| Compound | Case | Method | Remark | Result |
|---|---|---|---|---|
| polar orthorhombic (Pca21) ZrO2 with Y on 6.25% of the cation sites and Ta on 6.25% of the cation sites | (001) film, +2% biaxial strain, one Zr28Y2Ta2O64 SQS, lowest-barrier unconstrained switching path found, 32 f.u. | GGA-PBEsol | not checked against measurements; the path passes a structure below both polar states; its saddle is one of uniform reversal | transition-state energy for polarization switching, relative to the initial polar state 10.8 meV per formula unit |
| diffusion of the Al vacancy along the Σ3 (112)[1-10] symmetric tilt grain boundary in L12 Al3Sc | - | GGA-PBEsol | not checked against measurements | defect segregation energy, E_seg, from the Al3Sc bulk to the boundary (negative for attraction) -0.20 eV |
| the gas-phase dissociation ZnMe(hmds) → ZnMe + hmds | hmds: bis(trimethylsilyl)amido | B2GP-PLYP-D3(BJ)//ωB97X-D3(BJ) | not checked against measurements | bond strength (BDE, 0 K) 4.18 eV |
| tetragonal MoSi2(110) surface (Mo/Si-terminated) containing one B-on-Mo point defect 2.3 Å deep | B moves off-site on relaxation | rev-vdW-DF2 | this method missed its lab check on pure metals; metastable, as the impurity lies lower away from the site; reference state: metastable, as the impurity lies lower away from the site | energy of segregation from the corresponding site 4.6 Å deep to this site (negative if favorable) -0.91 eV |
| tetragonal (P42/nmc) HfO2 doped with 6.25 at.% Ce (cation basis) | +2% biaxial strain relative to the polar phase's (111) plane, lowest-energy orientation for this phase, one Hf30Ce2O64 SQS cell | r2SCAN+rVV10 | the tetragonal cell is distorted, and is tetragonal only on average | volume/cation 33.90 Å³; (σ_xx + σ_yy)/2 with z along the plane normal, tensile positive 1.8 GPa |
| CH3C(CH3)NH2* dissociation to CH3C(CH3)NH* + H* at the (111) surface of rhodium | - | harmonic transition-state theory on optB88-vdW//rev-vdW-DF2 | the same calculation in rev-vdW-DF2 missed its lab check on barriers | base-10 logarithm of the forward reaction rate constant in s⁻¹ at 200 °C 1.0; base-10 logarithm of the forward reaction rate constant in s⁻¹ at 300 °C 3.1; base-10 logarithm of the forward reaction rate constant in s⁻¹ at 400 °C 4.6; log₁₀(k_−1/s⁻¹), reverse step, per site with θ = 1 for each reacting adsorbate, T = 300 °C 2.0 |
| the reaction W(CH3)2* + O* → W(CH2)(CH3)* + OH* on W(110) | - | optB88-vdW//rev-vdW-DF2 | the same calculation in rev-vdW-DF2 missed its lab check | ΔE‡ from the separately adsorbed reactants 1.39 eV |
| CH2OH_ads → CHOH_ads + H_ads on silicon-terminated Mo5Si3(110) | - | RPBE//rev-vdW-DF2 | not checked against measurements | ΔE_rxn (species adsorbed separately) 0.09 eV |
| single gas-phase pair of neutral Ar and Mo atoms | ΔE = E_pair − ΣE_atom, lowest electronic state identified | scalar-relativistic MP2 | not checked against measurements | interaction potential at an internuclear distance of 0.35 Å 3760.8 eV; interaction potential at an internuclear distance of 0.4 Å 2623.9 eV; interaction potential at an internuclear distance of 0.45 Å 1870.9 eV; interaction potential at an internuclear distance of 0.5 Å 1377.2 eV; interaction potential at an internuclear distance of 0.6 Å 800.4 eV; interaction potential at an internuclear distance of 0.7 Å 492.8 eV |
| rock salt AlN with Sc on 16.7% of the cation sites | stress-free, one quasi-random Al40Sc8N48 cell | DFT-LDA | the same calculation in r2SCAN+rVV10 missed its lab check | energy above the wurtzite phase 72.8 meV per formula unit |
| gas-phase dissociative ionization e⁻ + SiH3(OtBu) → SiH2(OtBu)⁺ + H + 2 e⁻ | - | B2GP-PLYP-D3(BJ)//ωB97X-D3(BJ) | not checked against measurements | 0 K thermochemical threshold energy 10.40 eV |
| lanthanum- and cerium-doped Pca2_1 ZrO2 with the two dopants on 6.25% and 3.12% of the cation sites respectively and 1.56% of the O sites vacant for charge compensation | zero stress, single Zr29La2CeO63 SQS, homogeneous polarization switching via Pbcm, O ions crossing the cation planes | GGA-PBEsol | the same calculation in r2SCAN+rVV10 missed its lab check; real films switch at far lower fields | ideal coercive field from the steepest point of the switching energy profile, forward 14.2 MV/cm; intrinsic coercive field from max. dE/dP along the path, backward switching 14.3 MV/cm |